crystal & system & functional & remark & result \\
\hline
amorphous HfO$_2$ film surface with an areal OH density of 6.7/nm² & H2O adsorbed on a full inhibitor layer of butyl(dimethylamino)dimethylsilane (bound by SiMe2(nBu)(NMe2) + H* → SiC6H15* + C2H7N; 2.5 per nm²), simulation cell cross-section 1.19 nm² & r2SCAN+rVV10 & one patch of a glass that a learned potential made & Δμ$_z$ of the cell on adsorption, with z along the outward normal and positive meaning positive end outward 0.17 e Å; ΔZPE for adsorption 0.09 eV; entropy of adsorption in the harmonic approximation at 250 °C and 1 bar -158 J/(mol K) \\
hydroxylated h-La$_2$O$_3$(0001) with 10.0 OH nm⁻² & reaction O-H* + Ru(tmm)(CO)3 → O-Ru(CO)3(tmm·H)* (Ru(tmm)(CO)3 = tricarbonyl(trimethylenemethane)ruthenium), simulation cell cross-section 1.20 nm² & HSE06-D3(BJ)//r2SCAN+rVV10 & r2SCAN+rVV10 missed its lab check on barriers; includes a rearrangement of the surface; the saddle may be that of another motion; the slab has a lower form; the surface has many forms, and lower ones may exist & transition-state energy relative to the adsorbed state 1.05 eV \\
Si$_{0.5}$Ge$_{0.5}$(100)(2×1) at 1 ML H coverage (one H on each dimer atom) & (tert-butyl)phosphine adsorbed, surface cell area 1.22 nm², p = 10 Pa & transition-state theory on rev-vdW-DF2//r2SCAN+rVV10 & not checked against measurements; one random arrangement of the alloy & common logarithm of the fraction of sites occupied by the intact molecule at equilibrium at 250 °C, disregarding reactions -9.5 \\
amorphous SiO$_2$ film surface with an areal OH density of 4.1/nm² & HfCl4 adsorbed on a full inhibitor layer of octylphosphonic acid (bound by OctPO3H2 + OH* → PC8H18O3* + H2O; 4.1 per nm²), simulation cell cross-section 1.45 nm² & transition-state theory on optB88-vdW//r2SCAN+rVV10 & not checked against measurements; one patch of a glass that a learned potential made; the slab has a lower form; with estimated vibrations & Arrhenius desorption activation energy of the intact molecule at 250 °C 0.52 eV; log10 of the molecular desorption rate constant in s⁻¹ at 150 °C 10.2; log10 of the molecular desorption rate constant in s⁻¹ at 250 °C 11.4; log10 of the molecular desorption rate constant in s⁻¹ at 350 °C 12.2 \\
bare TiN(100) & reaction [C2H5O]* + MoF6 → F* + [C2H5O]MoF5 at a full inhibitor layer of ethanol (bound by EtOH → C2H5O* + ½ H2; 6.7 per nm²), 1.78 nm² cell, gas at 10 Pa & transition-state theory on r2SCAN+rVV10 & not checked against measurements; each molecule is taken to wait as the bound ion; from a constrained structure, not a true saddle; the top may be a constrained point on the way into the layer; with estimated vibrations & log10 γ (γ = reaction probability per collision) at 400 °C -1.0 \\
bare W(110) & reaction Hf(MeCp)2Me(OMe) → C14H19HfO* + H* (by C-H scission; Hf(MeCp)2Me(OMe) = methoxo(methyl)bis(methylcyclopentadienyl)hafnium) at a full inhibitor layer of butanethiol (bound by BuSH → C4H9S* + ½ H2; 6.1 per nm²), 1.48 nm² cell & rev-vdW-DF2//r2SCAN+rVV10 & not checked against measurements; from a constrained structure, not a true saddle & E$_{TS}$ − E(separated reactants) 7.38 eV; transition-state energy relative to the adsorbed state 7.88 eV; change in transition-state energy due to the inhibitor (inhibited − uninhibited, most favorable site on each) 9.78 eV \\
amorphous Si$_3$N$_4$ with surface densities of 4.3 NH$_2$ and 4.3 NH per nm² & reaction N-[C6H12BO2]* + Hf(NMe2)4 → N-Hf(NMe2)3* + [C6H12BO2]NMe2 (Hf(NMe2)4 = tetrakis(dimethylamido)hafnium) at a full inhibitor layer of pinacolborane (bound by HBpin + H* → BC6H12O2* + H2; 1.7 per nm²), simulation cell cross-section 1.16 nm² & HSE06-D3(BJ)//r2SCAN+rVV10 & not checked against measurements; its edge-sharing tetrahedra may be unusually reactive; one patch of a glass that a learned potential made; the slab has a lower form & E$_{TS}$ − E(separated reactants) 1.36 eV; transition-state energy relative to the adsorbed state 2.25 eV; reaction energy with the products still adsorbed, referenced to the separated reactants 0.65 eV; overall reaction energy, separated reactants to separated products -0.45 eV \\
bare (0001) face of ruthenium & reaction MeSO3H → O3SMe* + H* (by O-H scission; MeSO3H = methanesulfonic acid), surface cell area 1.01 nm², p = 10 Pa & transition-state theory on optB88-vdW//r2SCAN+rVV10 & r2SCAN+rVV10 missed its lab check on sticking probabilities; a lower, reacted state exists & base-10 logarithm of the unimolecular rate constant from the adsorbed state in s⁻¹ at 250 °C 12.8; log10 k$_r$ (reverse reaction, k$_r$ in s⁻¹) at 250 °C -1.1; log10 γ (γ = reaction probability per collision) at 250 °C 0.0 \\
amorphous MoO3 with 4.1 OH per nm² (a model of molybdenum's native oxide) & reaction O-H* + MoO2Cl2 → O-MoO2Cl* + HCl at a full inhibitor layer of bis(dimethylamino)dimethylsilane (bound by SiMe2(NMe2)2 + H* → SiC4H12N* + C2H7N; 2.0 per nm²), less one molecule per cell,, 1.46 nm² cell, gas at 10 Pa & transition-state theory on HSE06-D3(BJ)//r2SCAN+rVV10 & not checked against measurements; one patch of a glass that a learned potential made; with estimated vibrations & Arrhenius activation energy for reaction from the adsorbed state (400 °C) 0.49 eV; base-10 logarithm of the unimolecular rate constant from the adsorbed state in s⁻¹ at 400 °C 8.4; log10 k$_r$ (reverse reaction, k$_r$ in s⁻¹) at 400 °C 9.0; log10 γ (γ = reaction probability per collision) at 400 °C -2.9 \\
bare Co(0001) & bis(ethylbenzene)molybdenum adsorbed, 1.47 nm² cell & r2SCAN+rVV10 & the adsorbed molecule has a nearly broken bond & Δμ$_z$ of the cell on adsorption, with z along the outward normal and positive meaning positive end outward 1.32 e Å; Δφ on adsorption -1.62 eV; ΔZPE for adsorption -0.14 eV; entropy of adsorption in the harmonic approximation at 250 °C and 1 bar -183 J/(mol K) \\
hydroxylated monoclinic ZrO2(-111), with 4.5 bridging OH per nm², carrying the product of Ru(C6H6)(chd) → Ru(C6H6)* + chd & reaction Ru(C6H6)* + H2 → RuH(C6H6·H)*, 1.33 nm² cell, gas at 10 Pa & transition-state theory on rev-vdW-DF2//r2SCAN+rVV10 & not checked against measurements; a lower path may exist; the path runs on past a lower product; with estimated vibrations & log10 k$_r$ (reverse reaction, k$_r$ in s⁻¹) at 250 °C 10.8 \\
amorphous Al2O3 with 7.2 OH per nm² & reaction O-H* + Ru(acac)2(CO)2 → O-Ru(acac)(CO)2* + Hacac (Ru(acac)2(CO)2 = bis(acetylacetonato)dicarbonylruthenium), 2.22 nm² cell, gas at 10 Pa & transition-state theory on HSE06-D3(BJ)//r2SCAN+rVV10 & r2SCAN+rVV10 missed its lab check on sticking probabilities; one patch of a glass that a learned potential made; the slab has a lower form & log10 of the net rate per site in s⁻¹ at 150 °C, for this reaction in the absence of competing ones -7.7; log10 of the net rate per site in s⁻¹ at 250 °C, for this reaction in the absence of competing ones -5.3; log10 of the net rate per site in s⁻¹ at 350 °C, for this reaction in the absence of competing ones -4.5; log10 of the net rate per site in s⁻¹ at 450 °C, for this reaction in the absence of competing ones -4.2 \\
bare (110) face of molybdenum & reaction MoO2Cl2 → MoO2Cl2* (between the inhibitors) at a full inhibitor layer of 1-octanethiol (bound by OctSH → C8H17S* + ½ H2; 5.9 per nm²), less one molecule per cell,, surface cell area 1.54 nm², p = 10 Pa & transition-state theory on r2SCAN+rVV10 & not checked against measurements; from a constrained structure, not a true saddle; the reference layer relaxed to a lower form; the top may be a constrained point on the way into the layer; with estimated vibrations & log10 of the net rate per site in s⁻¹ at 250 °C, for this reaction in the absence of competing ones 2.2; log10 of the net rate per site in s⁻¹ at 400 °C, for this reaction in the absence of competing ones 1.6; log10 of the net rate per site in s⁻¹ at 550 °C, for this reaction in the absence of competing ones 1.3 \\
bare Cu(111) & reaction Hf(NMe2)4 → Hf(NMe2)3* + NMe2* (Hf(NMe2)4 = tetrakis(dimethylamido)hafnium) at a full inhibitor layer of butyltrihydroxysilane (bound by Si(nBu)(OH)3 → SiC4H11O3* + ½ H2; 5.4 per nm²), less one molecule per cell,, 1.48 nm² cell, gas at 10 Pa & transition-state theory on optB88-vdW//r2SCAN+rVV10 & not checked against measurements; a surface atom is drawn up, over an unknown barrier; from a constrained structure, not a true saddle; the final products' energy is unknown; the inhibitors move aside, over an unknown barrier; the reference layer relaxed to a lower form; with estimated vibrations & log10 of the net rate per site in s⁻¹ at 150 °C, for this reaction in the absence of competing ones -40.4; log10 of the net rate per site in s⁻¹ at 250 °C, for this reaction in the absence of competing ones -33.7; log10 of the net rate per site in s⁻¹ at 350 °C, for this reaction in the absence of competing ones -29.2 \\
wurtzite CoO(0001) with 5.7 bridging OH per nm² (a model of cobalt's native oxide) & reaction RuCpEt(CO)2 → C9H9O2Ru* + H* (by C-H scission; RuCpEt(CO)2 = dicarbonyl(cyclopentadienyl)(ethyl)ruthenium), 1.40 nm² cell & optB88-vdW//r2SCAN+rVV10 & not checked against measurements; this method nearly closes the oxide's gap & reaction energy with the products still adsorbed, referenced to the separated reactants -0.58 eV \\
Si(110) at 1 ML H coverage (one H on every top-layer Si) & reaction Si-H* + RuO4 → Si-(RuO4·H)*, simulation cell cross-section 1.25 nm² & optB88-vdW//r2SCAN+rVV10 & r2SCAN+rVV10 missed its lab check on barriers; a lower path may exist; a lower, reacted state exists; an electron probably moves on adsorption & transition-state energy relative to the adsorbed state 0.13 eV \\
bare cubic TaN(100), distorted & reaction Hf(NMe2)4 → Hf(NMe2)3* + NMe2* (Hf(NMe2)4 = tetrakis(dimethylamido)hafnium) at a full inhibitor layer of aniline (bound by aniline → C6H6N* + ½ H2; 3.9 per nm²), 1.54 nm² cell & rev-vdW-DF2//r2SCAN+rVV10 & not checked against measurements; a structure isn't fully relaxed; from a constrained structure, not a true saddle; its electronic state is in doubt; the ideal slab's distortion is peculiar to this cell & E$_{TS}$ − E(separated reactants) 3.72 eV; transition-state energy relative to the adsorbed state 4.37 eV; change in transition-state energy due to the inhibitor (inhibited − uninhibited, most favorable site on each) 6.20 eV \\
amorphous Ta$_2$O$_5$ film surface with an areal OH density of 4.7/nm² & reaction MoCl5 → MoCl4* + Cl* at a full inhibitor layer of ethanol (bound by EtOH + OH* → C2H5O* + H2O; 4.7 per nm²), surface cell area 1.27 nm², p = 10 Pa & transition-state theory on r2SCAN+rVV10 & not checked against measurements; an unconfirmed saddle; one patch of a glass that a learned potential made; the slab has a lower form; with estimated vibrations & base-10 logarithm of the Arrhenius A factor for reaction from the adsorbed precursor state in s⁻¹ at 400 °C 12.4 \\